Calculated properties

| Compound | Symmetry | Method | Result |
|---|---|---|---|
| hexagonal ZrRhGa | P6$_3$/mmc | r²SCAN+SOC | DOS near E$_F$ (about ±0.2 eV) 0.643 states/eV per atom; energy per atom referenced to the P$\bar{6}$2m structure 75.60 meV per atom |
| BaAg2Si | R3m | r²SCAN | theoretical density 6.106 g/cc; average nearest-neighbor distance ⟨d$_{NN}$⟩ 2.837 Å; cell parameter a 4.566 Å; lattice parameter c 17.22 Å; average Ag-site bond length (6 nearest neighbors) 2.734 Å |